First-principles data

Zr5Ge3N (space group P63/mcm), neutral Zr-on-Ge antisite, 36-atom cell, from the pure elements by PET-OMAD-S (machine-learned potential) → defect formation enthalpy ΔHf 3.57 eV
monoclinic C3Ti2W2(010) surface (space group C2/m), 7.6 Å thick film by r2SCAN+SOC → density of states within about 0.2 eV of the Fermi energy 0.556 states/eV per atom
tetragonal Mn2NbZr (space group P4/mmm) by PBEsol+SOC → net magnetic moment μ 0.10 μB per atom
trigonal Cd5S5TeZn (space group P3m1), neutral Zn self-interstitial, 36-atom simulation cell by PBEsol → computed HOMO-LUMO energy gap ΔEHL 0.090 eV
rhombohedral Ge4Pd2Pt(11-20) surface (space group R-3m), 9.8 Å thick film by PBEsol → surface energy per unit area 1.07 J/m2
triclinic As2F12Zn (space group P-1), nanosheet, layer count 1 by HSE06+D3 → computed smallest direct gap 6.966 eV
tetragonal Ge2La2NSc2(100) surface (space group I4/mmm), 4.4 Å thick film by HSE06 → workfunction 2.48 eV
tetragonal CdMg2O5Zn2 (space group I-4m2), substitutional Au on the Mg site, substitution level 1/10 by PET-OMat-S (machine-learned potential) → energy of substitution 6.25 eV
hexagonal AgCa2 (space group P-62m) by PBEsol → c44 20.53 GPa, VRH Poisson's ratio 0.325, speed of sound (longitudinal, polycrystalline) 3.774 km/s, aggregate shear-wave velocity VS 1.923 km/s, elastic-constant Debye temperature TD 208.1 K
YSc3Zn8 (space group P3m1) by LDA → density of states within about 0.4 eV of the Fermi energy 0.860 states/eV per atom
monoclinic Br2ClY (space group C2/m), nanosheet, N = 5 layers by HISS → ionization potential (IP) 8.73 eV
MgO, substitutional Pb on the Mg site, substitution level 1/27 by DD-RSH-CAM → computed widest gap in the density of states around EF 5.460 eV, computed HOMO-LUMO energy gap ΔEHL 5.460 eV [experiment: undoped MgO (Fm-3m): band gap 7.8 eV (direct)]
monoclinic ordered ZnS0.5Te0.5 (space group Cm), neutral antisite S on the Zn sublattice (site 2 of 6), 36-site supercell, all Δμ = 0 relative to the elemental phases by HSE06 → defect formation enthalpy ΔHf 3.18 eV
VIrCoAl (space group F-43m), neutral Al vacancy, 32-atom cell by r2SCAN → average outward relaxation of the first-neighbor shell around the defect -0.063 angstrom, largest atomic shift in the host crystal 0.104 angstrom
monoclinic Ba2HfSe4 (space group P21/m) by GW (G₀W₀@PBE) → computed band gap 3.26 eV
trigonal Al2Mg3Pd4 (space group P-3m1), neutral Mg vacancy (8-fold site), 36-site supercell, all Δμ = 0 relative to the elemental phases by AM05 (remark: doubtful: it includes the strain energy of another functional's geometry) → defect formation enthalpy ΔHf 2.13 eV
orthorhombic Ga4LaSc2 (space group Immm) by PBEsol → average volume per atom 21.1 A^3/atom
monoclinic STe5Zn6 (space group Pm), substitutional Al on the Zn site (site 5 of 6), substitution level 1/12 by vdW-DF-cx (remark: doubtful: it includes the strain energy of another functional's geometry) → energy of substitution 0.96 eV
IrCo2NiGa4 (space group R-3m) by r2SCAN+rVV10 → net magnetic moment μ 0.27 μB per atom
trigonal C5Si3TiW (space group P3m1), substitutional N on the C site (next to 1 Si and 3 Ti), substitution level 1/20 by optB86b-vdW (remark: doubtful: the cells may differ in a second way, such as a distortion that only some of them made, so their differences needn't come from the stated change) → density of states within about 0.4 eV of the Fermi energy 0.301 states/eV per atom
tetragonal Al3CoRh2(110) surface (space group P4/mmm), 8.3 Å thick film by vdW-DF2 → workfunction 5.07 eV
tetragonal AgCa2Y (space group P4mm), neutral Y vacancy, 32-site supercell, all Δμ = 0 relative to the elemental phases by MS-B86bl (remark: doubtful: it includes the strain energy of another functional's geometry) → defect formation enthalpy ΔHf 1.09 eV
SrLaAgSTe2 (space group Cmcm), Sb substituting for Te, 1 in 12 by mBEEF (remark: doubtful) → cell spin magnetic moment 0.999 Bohr magnetons, largest local magnetic moment (spin contribution) 0.206 Bohr magnetons
tetragonal NbTi2(001) surface (space group I4/mmm), 4.4 Å thick film by HISS → density of states within about 0.2 eV of the Fermi energy 1.161 states/eV per atom
beta-MnNi, substitutional Cd on the Mn site, substitution level 1/16 by r2SCAN+rVV10 → energy of substitution 0.96 eV
ScInGa2O6 (space group Cm) by HSE06 → computed widest gap in the density of states around EF 3.819 eV, computed HOMO-LUMO energy gap ΔEHL 3.819 eV
orthorhombic N4SiSnZn2 (space group Pmn21), substitutional Bi on the Si site, substitution level 1/4 by LDA (remark: doubtful: it includes the strain energy of another functional's geometry) → energy of substitution 7.19 eV
trigonal Hg3S3Se5Zn5 (space group P3m1), substitutional Ag on the Hg site (next to 4 S), substitution level 1/9 by PBEsol (remark: doubtful) → cell spin magnetic moment 0.210 Bohr magnetons, largest local magnetic moment (spin contribution) 0.028 Bohr magnetons
monoclinic Li2O3Pt (space group C2/m) by r2SCAN+rVV10 (remark: doubtful) → orientationally averaged effective hole mass (harmonic average) 4.056 m_e
monoclinic Al2GaN3Zr6 (space group C2/m) by PET-OMat-S (machine-learned potential) → Hill-averaged shear modulus GH 61.94 GPa, polycrystalline Young's modulus (Hill) 159.0 GPa, largest normal-mode wavenumber at the simulation cell's Brillouin-zone center 507.0 1/cm, energy of mixing ΔE_mix (reference states: Zr2GaN and Zr2AlN, both in space group R-3m) 4.830 meV atom⁻¹, VRH Poisson's ratio 0.284, speed of sound (longitudinal, polycrystalline) 5.856 km/s
tetragonal K3O4V(100) surface (space group I-42m), 13.9 Å thick film by r2SCAN+rVV10 → ionization potential (IP) 5.07 eV
rhombohedral As3Cd2KZn2 (space group R-3m), substitutional P on the As site (4-fold site), substitution level 1/12 by HSE06 → energy of substitution 0.09 eV